First-principles data

At the rev-vdW-DF2 level, the reaction cyclo[CH2CH2CH2CH2CH]* → cyclo[CH2CH2CH2CHCH]* + H* on Si-terminated TiSi(210) (axes b < c < a) (remark: this method missed its lab check) shows an activation barrier relative to the adsorbed reactant of 0.52 eV.
At the RPBE//rev-vdW-DF2 level, the reaction O2* → 2 O* on Al/Ir-terminated IrAl(110) (remark: it probably has a faster way to split; the saddle is mainly another motion than the bond's breaking) shows an activation barrier relative to the adsorbed reactant of 0.06 eV and a transition-state energy relative to the gas-phase reactant of -0.46 eV.
At the optB88-vdW//rev-vdW-DF2 level, the reaction Al(CH3)2ClF* → Al(CH3)ClF* + CH3* on Al-terminated RuAl(100) (remark: the same calculation in rev-vdW-DF2 missed its lab check) shows an activation barrier relative to the adsorbed reactant of 0.55 eV.
According to optB88-vdW//rev-vdW-DF2, H transfer from adsorbed EtCpH to the Mo(110) surface to form adsorbed EtCp (EtCpH: 1-ethylcyclopentadiene) (remark: the same calculation in rev-vdW-DF2 missed its lab check) has an activation barrier relative to the adsorbed reactant of 0.30 eV and a transition-state energy relative to the gas-phase reactant of -2.17 eV.
At the rev-vdW-DF2 level, bond scission in CH2CH* yielding C2H2* + H* on hexagonal MoSi2(10-11) terminated by Si atoms (remark: this method missed its lab check; the saddle has no imaginary mode on a rigid slab; the barrier may be too low, as DFT didn't follow the whole path) shows an activation barrier relative to the adsorbed reactant of 0.81 eV.
At the RPBE//rev-vdW-DF2 level, the dissociation of adsorbed Ru(acac)3 into adsorbed Ru(acac)2 and adsorbed acac on Ru(10-15) (acac: acetylacetonate) (remark: the barrier may be too low, as DFT didn't follow the whole path; the barrier may be far too high, as the path may not begin at the reactant's lowest pose) shows an activation barrier relative to the adsorbed reactant of 0.97 eV and a transition-state energy relative to the gas-phase reactant of -0.48 eV.
At the rev-vdW-DF2 level, the reaction Ir(cod)* → Ir(cyclo[CCH2CH2CHCHCH2CH2CH])* + H* on Ir(111) (cod: 1,5-cyclooctadiene) (remark: this method missed its lab check) shows an activation barrier relative to the adsorbed reactant of 0.68 eV.
According to rev-vdW-DF2, MoO(NH)* → MoON* + H* on the Mo/N-terminated β-Mo2N(001) surface (remark: this method missed its lab check) has an activation barrier relative to the adsorbed reactant of 1.61 eV.